First-principles data

MnCo3 (Pm-3m) was studied in PBEsol (remark: doubtful), where its density of states N(E) averaged over approximately E_F ± 0.2 eV equals 1.922 states/eV per atom and its average Fermi velocity equals 2.176 10⁵ m/s.

Within r2SCAN, a (001)-oriented film of PtGa (about 8 Å thick, with Co for the outermost Pt) is found to have a density of states N(E) averaged over approximately E_F ± 0.2 eV of 0.334 states/eV per atom, a spin polarization P close to the Fermi level of -35.87 % and a maximum local spin moment of 1.712 Bohr magnetons.

a TiTaCoAl3(010) slab (No. 38) (7.3 Å film) was studied in r2SCAN, where its density of states N(E) averaged over approximately E_F ± 0.2 eV equals 0.575 states/eV per atom.

The (11-20) surface of CoAl (R-3m) (9.4 Å film) was studied in LDA, where its density of states N(E) averaged over approximately E_F ± 0.2 eV equals 1.053 states/eV per atom, its spin polarization P close to the Fermi level equals -40.32 % and its maximum local spin moment equals 0.987 Bohr magnetons.

Within LDA, a CaBi2(001) slab (No. 63) (11.3 Å film) is found to have a density of states N(E) averaged over approximately E_F ± 0.2 eV of 0.686 states/eV per atom.

a B1 HfN(001) slab (9.1 Å film) was studied in r2SCAN, where its density of states N(E) averaged over approximately E_F ± 0.2 eV equals 0.438 states/eV per atom.

MgSc2Ga2 (P4/mbm) was studied in PBEsol, where its density of states N(E) averaged over approximately E_F ± 0.2 eV equals 0.714 states/eV per atom.

Within PBEsol, a WMo2(001) slab (No. 69) (20.2 Å film) is found to have a density of states N(E) averaged over approximately E_F ± 0.2 eV of 0.714 states/eV per atom.

The (10-10) surface of C14 Laves phase TiFe2 (P63/mmc) (7.9 Å film) was studied in LDA, where its density of states N(E) averaged over approximately E_F ± 0.2 eV equals 1.369 states/eV per atom, its spin polarization P close to the Fermi level equals -17.86 % and its maximum local spin moment equals 1.812 Bohr magnetons.

C49 TiSi2 was studied in LDA, where its density of states N(E) averaged over approximately E_F ± 0.2 eV equals 0.259 states/eV per atom.

Within r2SCAN, a LiPd2Cu(110) slab (No. 225) (6.4 Å film) (remark: doubtful) is found to have a density of states N(E) averaged over approximately E_F ± 0.2 eV of 0.463 states/eV per atom.

TaSe2 (P63/mmc) was studied in LDA, where its density of states N(E) averaged over approximately E_F ± 0.2 eV equals 0.837 states/eV per atom.